Calculated properties

## the reaction SiClF2* → SiF2* + Cl* on Si/Ti-terminated C54-TiSi2(131) (axes a < b < c)
harmonic transition-state theory on RPBE//rev-vdW-DF2 results
200 °C forward rate constant, log10(k/s⁻¹): 12.2
300 °C forward rate constant, log10(k/s⁻¹): 12.2
400 °C forward rate constant, log10(k/s⁻¹): 12.2
log10 of the reverse rate constant in s⁻¹ at 300 °C, per site at unit coverages: 6.5

## SiH3(a) → SiH2(a) + H(a) on Ti5Si3(0001)-Si/Ti
harmonic transition-state theory on r2SCAN+rVV10//rev-vdW-DF2 results
remark: the same calculation in rev-vdW-DF2 missed its lab check on barriers; run without spin, with rev-vdW-DF2's change with spin added; the program warned about an electronic state
200 °C forward rate constant, log10(k/s⁻¹): 6.2
300 °C forward rate constant, log10(k/s⁻¹): 7.4
400 °C forward rate constant, log10(k/s⁻¹): 8.2
log10 of the reverse rate constant in s⁻¹ at 300 °C, per site at unit coverages: 1.4

## reaction Ru(C6H6)(tmm)* + O* → Ru(cyclo[CCHCHCHCHCH])(tmm)* + OH* on Ru(0001), tmm: trimethylenemethane
harmonic transition-state theory on r2SCAN+rVV10//rev-vdW-DF2 results
remark: the same calculation in rev-vdW-DF2 missed its lab check on barriers
log10 of the forward rate constant in site⁻¹ s⁻¹ at 200 °C and unit coverages: -3.7
log10 of the forward rate constant in site⁻¹ s⁻¹ at 300 °C and unit coverages: -0.9
log10 of the forward rate constant in site⁻¹ s⁻¹ at 400 °C and unit coverages: 1.1
log10 of the reverse rate constant in s⁻¹ at 300 °C, per site at unit coverages: -25.3

## the reaction MoF* → Mo* + F* on Mo(321) precovered with 5.4 F per nm², 1.11 nm² cell
harmonic transition-state theory on rev-vdW-DF2 results
remark: this method missed its lab check on clean surfaces' barriers; the layer rearranges into a higher form than its reference, and a lower one may exist; may be too fast, as any rise to the separated fragments isn't counted
200 °C forward rate constant, log10(k/s⁻¹): 5.5
300 °C forward rate constant, log10(k/s⁻¹): 6.7
400 °C forward rate constant, log10(k/s⁻¹): 7.5

## CHCH(C)O(a) → CHCHO(a) + C(a) on the iridium (211) surface
harmonic transition-state theory on RPBE//rev-vdW-DF2 results
200 °C forward rate constant, log10(k/s⁻¹): 7.2
300 °C forward rate constant, log10(k/s⁻¹): 8.3
400 °C forward rate constant, log10(k/s⁻¹): 9.0
log10 of the reverse rate constant in s⁻¹ at 300 °C, per site at unit coverages: -0.7

## elementary step TiBr4* + H* → TiBr3* + HBr* on TiSi(210) with Si termination (b < c < a setting)
harmonic transition-state theory on r2SCAN+rVV10//rev-vdW-DF2 results
remark: the same calculation in rev-vdW-DF2 missed its lab check on barriers; the barrier may be too low, as DFT didn't follow the whole path
log10 of the forward rate constant in site⁻¹ s⁻¹ at 200 °C and unit coverages: -5.7
log10 of the forward rate constant in site⁻¹ s⁻¹ at 300 °C and unit coverages: -2.4
log10 of the forward rate constant in site⁻¹ s⁻¹ at 400 °C and unit coverages: -0.1
log10 of the reverse rate constant in s⁻¹ at 300 °C, per site at unit coverages: 5.0

## dissociation of SiHN(CH3)2* into SiN(CH3)2* and H* on Si-terminated hexagonal MoSi2(10-11)
harmonic transition-state theory on r2SCAN+rVV10//rev-vdW-DF2 results
remark: the same calculation in rev-vdW-DF2 missed its lab check on barriers
200 °C forward rate constant, log10(k/s⁻¹): 3.7
300 °C forward rate constant, log10(k/s⁻¹): 5.5
400 °C forward rate constant, log10(k/s⁻¹): 6.7
log10 of the reverse rate constant in s⁻¹ at 300 °C, per site at unit coverages: 0.8

## AlH(CH3)2Cl(a) → Al(CH3)2Cl(a) + H(a) on IrAl(110)-Al/Ir
harmonic transition-state theory on optB88-vdW//rev-vdW-DF2 results
remark: the same calculation in rev-vdW-DF2 missed its lab check on barriers; a bond is so stretched that an adsorbate may be little more than its pieces
200 °C forward rate constant, log10(k/s⁻¹): 12.2
300 °C forward rate constant, log10(k/s⁻¹): 12.4
400 °C forward rate constant, log10(k/s⁻¹): 12.6

## the reaction HCO* → CO* + H* on Si-terminated IrSi(011) (axes b < a < c)
harmonic transition-state theory on RPBE//rev-vdW-DF2 results
200 °C forward rate constant, log10(k/s⁻¹): 5.3
300 °C forward rate constant, log10(k/s⁻¹): 6.8
400 °C forward rate constant, log10(k/s⁻¹): 7.9
log10 of the reverse rate constant in s⁻¹ at 300 °C, per site at unit coverages: 3.6

## dissociation of Ta(NH3)* into Ta(NH2)* and H* on N-terminated ε-TaN(10-11)
harmonic transition-state theory on rev-vdW-DF2 results
remark: this method missed its lab check on barriers; the barrier may be too low, as DFT didn't follow the whole path
200 °C forward rate constant, log10(k/s⁻¹): 10.3
300 °C forward rate constant, log10(k/s⁻¹): 10.7
400 °C forward rate constant, log10(k/s⁻¹): 11.0
log10 of the reverse rate constant in s⁻¹ at 300 °C, per site at unit coverages: -1.4

## cleavage of fluorine from surface-bound SiH2F, with SiH2 and F both staying adsorbed, on TaSi2(10-12) terminated by silicon
harmonic transition-state theory on optB88-vdW//rev-vdW-DF2 results
remark: the same calculation in rev-vdW-DF2 missed its lab check on barriers; the surface itself rearranges
200 °C forward rate constant, log10(k/s⁻¹): 9.6
300 °C forward rate constant, log10(k/s⁻¹): 10.1
400 °C forward rate constant, log10(k/s⁻¹): 10.4
log10 of the reverse rate constant in s⁻¹ at 300 °C, per site at unit coverages: 10.0

## dissociation of adsorbed BCl into adsorbed B and Cl on Rh(211)
harmonic transition-state theory on r2SCAN+rVV10//rev-vdW-DF2 results
remark: the same calculation in rev-vdW-DF2 missed its lab check on barriers; the slab's lower magnetic state isn't used
200 °C forward rate constant, log10(k/s⁻¹): 10.1
300 °C forward rate constant, log10(k/s⁻¹): 10.5
400 °C forward rate constant, log10(k/s⁻¹): 10.8
log10 of the reverse rate constant in s⁻¹ at 300 °C, per site at unit coverages: 4.3